DFT results

At the ωB97M-V/SMD//B3LYP-D4 level, the second transition state in the aqueous cleavage of the Si-N bond of Si(NHSiH3)2(NH2)-NHSiH3 (a cluster model of silicon nitride) by F⁻ (3 further explicit waters, etchant at 1 mol/L, associative path; at this point: H transfer) shows a Wiberg bond index of the Si–N bond to the leaving group of 0.47, a net atomic charge of the silicon centre from intrinsic atomic orbitals of 1.74 e and an IAO atomic charge on the departing N atom of -1.02 e.
At the GGA-PBEsol level, randomly placed interstitial N atoms in CuAl2 (space group I4/mcm) (2.9 per 100 lattice sites) shows an RMS atomic displacement from lattice sites of 0.08 angstrom, a largest principal strain against the perfect crystal at equal volume (in any cell, uncertain by up to 2 points) of 1.1 % and a mean coordination number (CN) of an interstitial with Al atoms of 4.
According to r²SCAN, an O atom (bonded to 1 In and 2 Ga; 3.40 Å from the defect) at interstitial H (charge +1; as a hydroxyl; nearest metals Ga at 2.3 Å, Ga at 2.6 Å, In at 2.7 Å, Ga at 2.9 Å and Ga at 3.1 Å) in amorphous InGaZnO4 of low density (4.75 g/cm³) (remark: not checked against measurements; a learned potential made the glass; includes a lasting rearrangement of the glass; without the cell's charged background, about 0.2 eV higher per unit of positive charge; with the core hole its sign may differ) has a ΔEB(O 1s, initial state) with respect to the pristine-film O average of 0.37 eV and an initial-state O 1s core-level binding energy shift relative to the same atom in the defect-free structure of -0.09 eV.
At the r2SCAN+rVV10 level, H2O2 on the hydroxylated (-111) facet of monoclinic-phase ZrO2 bearing 4.5 bridging OH nm⁻² (molecular adsorbate, areal density 0.75 nm⁻²) (remark: at best metastable, as a reacted form is lower in r2SCAN+rVV10; a bond of the surface opens) shows a net atoms-in-molecules (Bader) charge on the adsorbate of -0.05 e and an E_vac(after adsorption) − E_vac(before adsorption) of 0.34 eV.
At the scalar-relativistic PBE0 level, an isolated pair of neutral Ag and Os atoms (lowest electronic state found, head-on collision, by centre-of-mass energy) (remark: not checked against measurements; lacks spin-orbit coupling, which matters here) shows a distance of closest approach at 1 eV of 2.062 angstrom, a distance of closest approach at 3 eV of 1.941 angstrom, a distance of closest approach at 10 eV of 1.727 angstrom, a distance of closest approach at 30 eV of 1.479 angstrom and a distance of closest approach at 100 eV of 1.206 angstrom.
According to ωB97M-V//ωB97X-D3(BJ), gaseous RuO2I2 (name: diiododioxoruthenium) has a cation relaxation energy (E_rearranged − E_neutral geometry) of -0.37 eV and a ΔE_relax (anion, neutral geometry → anion geometry) of -0.42 eV.
At the ωB97M-V//ωB97X-D3(BJ) level, the gas-phase dissociative electron attachment e⁻ + Ti(NMe2)2(OH) → Ti(NMe2)2⁻ + OH (remark: not checked against measurements) shows a thermochemical threshold at 0 K of 4.88 eV.
At the r²SCAN level, cleavage fracture on (0001) planes in WC (space group P-6m2) (WC-type structure, with a stepped cut in a cell of 5.82 × 5.82 Å at 60°) (remark: not checked against measurements) shows an ideal work of separation to form two relaxed surfaces in the most favorable configuration found with r2SCAN of 7.64 J/m².
According to ωB97M-V//ωB97X-D3(BJ), the gas-phase dissociation SiMeI⁺ → SiMe⁺ + I (remark: not checked against measurements) has a fragmentation energy at 0 K of 1.55 eV.
At the r²SCAN level, tetragonal P42/nmc Hf0.5Zr0.5O2 with Mn substituting 9.38% of the cation sites and charge-compensating vacancies on 4.69% of the O sites (fully relaxed Zr15Hf14Mn3O61 supercell, one special quasi-random structure) (remark: the same calculation in r2SCAN+rVV10 missed its lab check; the tetragonal cell is distorted, and is tetragonal only on average; an electronic state is unsure) shows an energy referenced to the polar Pca21 structure of -24.9 meV per formula unit.
At the DD-PBE0 on HSE06 geometries level, Ge on Si's site next to interstitial Fe in diamond cubic Si (space group Fd-3m) (charge +1, spin 3/2, about Cs symmetry, nucleus: Si with 4 Si at 2.36 to 2.43 Å and 1 Fe at 2.68 Å, 2.68 Å from the atom with the most spin) shows a spin density integrated over the atom's Voronoi cell of 0.025 electrons.
At the RPBE//rev-vdW-DF2 level, the reaction Ti(CH3)Cl3* + SiH3* → Ti(CH3)Cl2* + SiH3Cl* on Si-terminated C54-TiSi2(111) shows an activation energy Ea (reference: reactants adsorbed separately) of 1.42 eV.
According to rev-vdW-DF2, Mo(NH)(CO)2* → Mo(CO)2* + NH* on the Mo/N-terminated β-Mo2N(001) surface (remark: this method missed its lab check) has an energy barrier for the surface reaction from the adsorbed initial state of 0.72 eV.
According to RPBE//rev-vdW-DF2, scission of surface-bound SiClCH3 into surface-bound CH3 and SiCl on Cu(111) has an energy barrier for the surface reaction from the adsorbed initial state of 1.32 eV.
At the harmonic transition-state theory on optB88-vdW//rev-vdW-DF2 level, the reaction Ru(dmpd)* → Ru(CH3C(CH2)CHC(CH2)CH2)* + H* on Ru(10-15) (dmpd: 2,4-dimethylpentadienyl) (remark: the same calculation in rev-vdW-DF2 missed its lab check on barriers) shows a log10 k_fwd (s⁻¹) at 200 °C of 6.6, a log10 k_fwd (s⁻¹) at 300 °C of 7.6, a log10 k_fwd (s⁻¹) at 400 °C of 8.4 and a log₁₀(k_−1/s⁻¹), reverse step, per site with θ = 1 for each reacting adsorbate, T = 300 °C of 5.5.
At the transition-state theory on optB88-vdW//r2SCAN+rVV10 level, tricarbonyl(trimethylenemethane)ruthenium adsorbed on a full inhibitor layer of trimethoxy(propyl)silane (bound by Si(nPr)(OMe)3 + H* → SiC5H13O2* + CH4O; 1.8 per nm²), less one molecule per cell, on TiN(111), with a full layer of O in the places of the next N, and H on one O in three (1.62 nm² cell) (remark: not checked against measurements; with estimated vibrations) shows an Arrhenius activation energy for molecular desorption (250 °C) of 0.88 eV, a 150 °C rate constant for desorption as the intact molecule, as log10(k/s⁻¹) of 7.1, a 250 °C rate constant for desorption as the intact molecule, as log10(k/s⁻¹) of 9.1 and a 350 °C rate constant for desorption as the intact molecule, as log10(k/s⁻¹) of 10.4.